Calculated properties

BeHgS2 (Pmn21, orthorhombic) | PBEsol | isotropic aggregate VS 2.307 km/s | elastic Debye temperature θD 288.8 K
Mg2Zn3Se5(100) (I-4m2, tetragonal), 6.1 Å slab | WC (remark: doubtful: it includes the strain energy of another functional's geometry) | surface formation energy 0.55 J m-2
MgZnSiO4 (Cm, monoclinic) | PBEsol (remark: doubtful) | directionally averaged hole effective mass (harmonic mean) 3.045 mₑ
Si5C3 (P3m1, trigonal) | PBEsol | formation enthalpy 0.10 eV/atom
Cs3FeBr5 (I4/mcm, tetragonal) | LDA | highest spin moment of any atom 3.396 μB
SrSnS2(100) (Pmn21, orthorhombic), 8.3 Å slab | HLE17 | ionization potential (IP) 5.52 eV
WPd9Zn2 (P4/mmm, tetragonal), Au replacing Pd (AuPd) (site 3 of 4), 5.56% Au doping | HSE06 | mean density of states in a window of roughly ±0.4 eV centred on EF 0.345 states/eV per atom
MnCo3Se4 (P-43m, cubic), neutral Mn on the Co site (MnCo), 32 atoms per supercell | PBEsol | mean density of states in a window of roughly ±0.4 eV centred on EF 0.907 states/eV per atom | near-EF spin polarization -0.61 % | total spin moment per cell 7.301 μB | highest spin moment of any atom 2.258 μB